Calculated properties

1. Sc10Ge4N3 (I4/mmm): r2SCAN nearest-neighbour Sc–N distance 2.16 Å, nearest-neighbour Sc–Ge distance 2.79 Å
2. TlAgSnF$_{6}$ (P312): r2SCAN nearest-neighbour Sn–F distance 1.98 Å, nearest-neighbour Ag–F distance 2.46 Å, nearest-neighbour Tl–F distance 2.78 Å
3. La2Pd6P (R-3m): r2SCAN nearest-neighbour Pd–P distance 2.43 Å, nearest-neighbour La–Pd distance 2.96 Å
4. K$_{6}$NiSi$_{2}$O$_{8}$ (P$\bar{1}$): r²SCAN+U nearest-neighbour Si–O distance 1.62 Å, nearest-neighbour Ni–O distance 1.90 Å, nearest-neighbour K–O distance 2.60 Å
5. LaCuAuGe2 (I-4m2): r2SCAN minimum Ge–Ge interatomic distance 2.50 Å, nearest-neighbour Au–Ge distance 2.56 Å, nearest-neighbour Cu–Ge distance 2.56 Å, nearest-neighbour La–Ge distance 3.30 Å
6. ScAu (Pnma): r2SCAN nearest-neighbour Sc–Au distance 2.82 Å
7. SrGa$_{2}$Cl$_{8}$ (P2/c): r²SCAN+rVV10 nearest-neighbour Ga–Cl distance 2.18 Å, nearest-neighbour Sr–Cl distance 3.00 Å
8. MgHfSb (P4/nmm): r2SCAN nearest-neighbour Mg–Sb distance 2.89 Å, nearest-neighbour Hf–Sb distance 3.03 Å
9. Sc$_{3}$GaAl$_{2}$ (P4/mmm): r2SCAN nearest-neighbour Sc–Ga distance 2.89 Å, nearest-neighbour Sc–Al distance 2.91 Å
10. La$_{2}$NiAu$_{3}$Ge$_{4}$ (P$\bar{4}$m2): r2SCAN nearest-neighbour Au–Ge distance 2.53 Å, nearest-neighbour Ni–Ge distance 2.53 Å, nearest-neighbour La–Ni distance 3.33 Å
11. Pb$_{3}$Po$_{2}$I$_{2}$ (C2/m): r²SCAN+rVV10 nearest-neighbour Pb–Po distance 3.16 Å, nearest-neighbour Pb–I distance 3.22 Å
12. ordered Hg$_{0.2}$Cd$_{0.8}$F$_{2}$ (R$\bar{3}$m): r2SCAN nearest-neighbour Cd–F distance 2.32 Å, nearest-neighbour Hg–F distance 2.37 Å
13. Ag$_{14}$ZnSb (Amm2): r2SCAN minimum Ag–Ag interatomic distance 2.87 Å, nearest-neighbour Ag–Zn distance 2.88 Å, nearest-neighbour Ag–Sb distance 2.92 Å
14. C$_{9}$H$_{6}$Cl$_{2}$N$_{2}$S (P2$_{1}$/c): r²SCAN+rVV10 nearest-neighbour H–N distance 1.04 Å, nearest-neighbour C–H distance 1.08 Å, nearest-neighbour C–N distance 1.32 Å, minimum C–C interatomic distance 1.36 Å, nearest-neighbour C–Cl distance 1.73 Å, nearest-neighbour C–S distance 1.73 Å
15. Zr$_{2}$RuPtSb$_{2}$ (I$\bar{4}$2d): r2SCAN nearest-neighbour Ru–Sb distance 2.71 Å, nearest-neighbour Zr–Ru distance 2.73 Å, nearest-neighbour Zr–Pt distance 2.76 Å
16. LiBaGdS3 (C2/m): r2SCAN nearest-neighbour Li–S distance 2.60 Å, nearest-neighbour Gd–S distance 2.76 Å, nearest-neighbour Ba–S distance 3.07 Å
17. Cs$_{2}$CoNbS$_{4}$ (P$\bar{1}$): r²SCAN+rVV10 nearest-neighbour Co–S distance 2.25 Å, nearest-neighbour Nb–S distance 2.29 Å, nearest-neighbour Cs–S distance 3.52 Å
18. CsGd$_{2}$CuSeS$_{3}$ (Cmcm): r²SCAN+rVV10 nearest-neighbour Cu–S distance 2.33 Å, nearest-neighbour Gd–S distance 2.71 Å, nearest-neighbour Gd–Se distance 2.97 Å, nearest-neighbour Cs–S distance 3.37 Å
19. Sr5RhCl5 (C2/m): r²SCAN+rVV10 nearest-neighbour Sr–Rh distance 2.75 Å, nearest-neighbour Sr–Cl distance 3.00 Å
20. Mn2Ni9Ir (P4/mmm): r2SCAN nearest-neighbour Mn–Ni distance 2.50 Å, nearest-neighbour Ni–Ir distance 2.52 Å, minimum Ni–Ni interatomic distance 2.52 Å
21. Li$_{4}$Mn$_{3}$NbS$_{8}$ (R$\bar{3}$m): r2SCAN nearest-neighbour Mn–S distance 2.46 Å, nearest-neighbour Nb–S distance 2.48 Å, nearest-neighbour Li–S distance 2.58 Å
22. SrAg$_{8}$Se$_{6}$ (R$\bar{3}$): r2SCAN nearest-neighbour Ag–Se distance 2.72 Å, nearest-neighbour Sr–Se distance 3.08 Å
23. Heusler Co$_{2}$HfGa: r2SCAN nearest-neighbour Co–Ga distance 2.61 Å, nearest-neighbour Co–Hf distance 2.61 Å
24. Mg$_{3}$Ir (P6$_{3}$/mmc): r2SCAN nearest-neighbour Mg–Ir distance 2.63 Å